Simulation summary

1. tetragonal Hf$_{2}$Ge (I4/mcm, No. 140), -1.2% (001) biaxial strain: DFT-PBE (remark: doubtful: the k-mesh, or the interpolation on it, may be too coarse) electronic density of states near the Fermi level (within about 0.2 eV) 0.384 states/eV per atom
2. Ga2PSb (R-3m), on the lattice of In2PSb: DFT (LDA) electronic density of states near the Fermi level (within about 0.2 eV) 0.525 states/eV per atom, mean Fermi speed 7.971 10⁵ m/s
3. tetragonal Hf$_{2}$Au (I4/mmm, No. 139): DFT (r2SCAN) electronic density of states near the Fermi level (within about 0.2 eV) 0.304 states/eV per atom, mean Fermi speed 5.576 10⁵ m/s, Drude plasma energy ħω_p averaged over directions 3.815 eV, free-carrier plasma energy in the ab plane 4.056 eV, intraband plasma energy for polarisation parallel to the c axis 3.278 eV, ⟨ρλ⟩ (orientational average) 22.21 10⁻¹⁶ Ω m²
4. trigonal RhCu (P3m1, No. 156): DFT (r2SCAN) electronic density of states near the Fermi level (within about 0.2 eV) 1.022 states/eV per atom, mean Fermi speed 3.521 10⁵ m/s, Drude plasma energy ħω_p averaged over directions 5.992 eV, free-carrier plasma energy in the ab plane 6.374 eV, intraband plasma energy for polarisation parallel to the c axis 5.145 eV, ⟨ρλ⟩ (orientational average) 7.349 10⁻¹⁶ Ω m²